## clean W(110), reaction [C6H5O3P]H* + MoCl5 → [C6H5O3P]MoCl4* + HCl at a full inhibitor layer of phenylphosphonic acid (bound by PhPO3H2 → PC6H6O3* + ½ H2; 2.0 per nm²), 1.48 nm² supercell, gas pressure 10 Pa
transition-state theory on optB88-vdW//r2SCAN+rVV10 results
remark: not checked against measurements; the adsorbed precursor is ionized, so this holds only at about one per cell; with estimated vibrations
log10 of the site-normalized net reaction rate in s⁻¹ at 250 °C, with competing channels neglected: 4.1
log10 of the site-normalized net reaction rate in s⁻¹ at 400 °C, with competing channels neglected: 4.1
log10 of the site-normalized net reaction rate in s⁻¹ at 550 °C, with competing channels neglected: 4.0

## TiN(100) (clean surface), reaction Ru(tmm)(CO)3 → Ru(tmm)(CO)2* + CO* (Ru(tmm)(CO)3 = tricarbonyl(trimethylenemethane)ruthenium) at a full inhibitor layer of methanesulfonic acid (bound by MeSO3H → CH3SO3* + ½ H2; 5.6 per nm²), less one molecule per cell,, 1.78 nm² supercell, gas pressure 10 Pa
transition-state theory on r2SCAN+rVV10 results
remark: not checked against measurements; its electronic state is in doubt; the product can fall back, so it assumes a further step that takes 1 s; with estimated vibrations
log10 of the site-normalized net reaction rate in s⁻¹ at 150 °C, with competing channels neglected: -15.7
log10 of the site-normalized net reaction rate in s⁻¹ at 250 °C, with competing channels neglected: -15.1
log10 of the site-normalized net reaction rate in s⁻¹ at 350 °C, with competing channels neglected: -14.8

## clean amorphous HfO2, reaction [C2H6N]* + Ru(EtCp)2 → EtCp* + [C2H6N]Ru(EtCp) (Ru(EtCp)2 = bis(ethylcyclopentadienyl)ruthenium) at a full inhibitor layer of (dimethylamino)trimethylsilane (bound by SiMe3(NMe2) → SiC3H9* + C2H6N*; 0.8 per nm²), 1.19 nm² supercell, gas pressure 10 Pa
transition-state theory on r2SCAN+rVV10 results
remark: not checked against measurements; an unconfirmed saddle; one patch of a glass that a learned potential made; the separated products may be too high; with estimated vibrations
log10 of the site-normalized net reaction rate in s⁻¹ at 150 °C, with competing channels neglected: -32.3
log10 of the site-normalized net reaction rate in s⁻¹ at 250 °C, with competing channels neglected: -26.2
log10 of the site-normalized net reaction rate in s⁻¹ at 350 °C, with competing channels neglected: -22.1

## clean Cu(111), reaction Ru(tmm)(CO)3 → Ru(tmm)(CO)2* + CO* (Ru(tmm)(CO)3 = tricarbonyl(trimethylenemethane)ruthenium) at a full inhibitor layer of isopropanol (bound by iPrOH → C3H7O* + ½ H2; 3.4 per nm²), less one molecule per cell,, 1.48 nm² supercell, gas pressure 10 Pa
transition-state theory on r2SCAN+rVV10 results
remark: not checked against measurements; from a constrained structure, not a true saddle; the inhibitors move aside, over an unknown barrier; the product can fall back, so it assumes a further step that takes 1 s; the top may be a constrained point on the way into the layer; with estimated vibrations
log10 of the site-normalized net reaction rate in s⁻¹ at 150 °C, with competing channels neglected: -3.0
log10 of the site-normalized net reaction rate in s⁻¹ at 250 °C, with competing channels neglected: -4.6
log10 of the site-normalized net reaction rate in s⁻¹ at 350 °C, with competing channels neglected: -6.0

## β-Si3N4(0001) with 6.0 Si-H and 6.0 NH per nm², reaction Si-H* + HfCp(NMe2)3 → Si-Hf(C5H5)(NMe2)2* + HNMe2 (HfCp(NMe2)3 = (cyclopentadienyl)tris(dimethylamido)hafnium), 1.50 nm² cell, gas at 10 Pa
transition-state theory on ωB97M-V//r2SCAN+rVV10 results
remark: r2SCAN+rVV10 missed its lab check on sticking probabilities; a lower path may exist; with estimated vibrations
log10 of the site-normalized net reaction rate in s⁻¹ at 150 °C, with competing channels neglected: -20.8
log10 of the site-normalized net reaction rate in s⁻¹ at 250 °C, with competing channels neglected: -17.9
log10 of the site-normalized net reaction rate in s⁻¹ at 350 °C, with competing channels neglected: -15.9
log10 of the site-normalized net reaction rate in s⁻¹ at 450 °C, with competing channels neglected: -14.4

## amorphous Al2O3 with 7.2 OH per nm², reaction O-[C5H10F3Si]* + MoO2Cl2 → O-MoOCl2(O[C5H10F3Si])* at a full inhibitor layer of (dimethylamino)dimethyl(3,3,3-trifluoropropyl)silane (bound by SiMe2(C2H4CF3)(NMe2) + H* → SiC5H10F3* + C2H7N; 1.8 per nm²), 1.11 nm² cell, gas at 10 Pa
transition-state theory on optB88-vdW//r2SCAN+rVV10 results
remark: not checked against measurements; one patch of a glass that a learned potential made; the product can fall back, so it assumes a further step that takes 1 s; the slab has a lower form; with estimated vibrations
log10 of the site-normalized net reaction rate in s⁻¹ at 250 °C, with competing channels neglected: -9.6
log10 of the site-normalized net reaction rate in s⁻¹ at 400 °C, with competing channels neglected: -10.8
log10 of the site-normalized net reaction rate in s⁻¹ at 550 °C, with competing channels neglected: -11.6

## clean Mo(110), reaction C4H9S* → C4H9* + S* at a full inhibitor layer of butanethiol (bound by BuSH → C4H9S* + ½ H2; 5.9 per nm²), simulation cell cross-section 1.54 nm²
transition-state theory on rev-vdW-DF2//r2SCAN+rVV10 results
remark: r2SCAN+rVV10 missed its lab check on layers' densities and losses; a structure isn't fully relaxed; the loss may only thin the layer; the product can fall back, so it assumes a further step that takes 1 s; the products may lie far above their lowest places; with estimated vibrations
log10 of the site-normalized net reaction rate in s⁻¹ at 150 °C, with competing channels neglected: 3.4
log10 of the site-normalized net reaction rate in s⁻¹ at 250 °C, with competing channels neglected: 2.8
log10 of the site-normalized net reaction rate in s⁻¹ at 350 °C, with competing channels neglected: 2.3
log10 of the site-normalized net reaction rate in s⁻¹ at 450 °C, with competing channels neglected: 1.9

## amorphous SiO2 with 4.1 OH per nm², reaction O-H* + Ta(NtBu)(NMe2)3 → O-Ta(NHtBu)(NMe2)3* (Ta(NtBu)(NMe2)3 = (tert-butylimido)tris(dimethylamido)tantalum) at a full inhibitor layer of (dimethylamino)trimethylsilane (bound by SiMe3(NMe2) + H* → SiC3H9* + C2H7N; 2.8 per nm²), less one molecule per cell,, 1.45 nm² cell, gas at 10 Pa
transition-state theory on optB88-vdW//r2SCAN+rVV10 results
remark: not checked against measurements; one patch of a glass that a learned potential made; the product can fall back, so it assumes a further step that takes 1 s; the slab has a lower form; with estimated vibrations
log10 of the site-normalized net reaction rate in s⁻¹ at 150 °C, with competing channels neglected: -0.5
log10 of the site-normalized net reaction rate in s⁻¹ at 250 °C, with competing channels neglected: -3.8
log10 of the site-normalized net reaction rate in s⁻¹ at 350 °C, with competing channels neglected: -5.9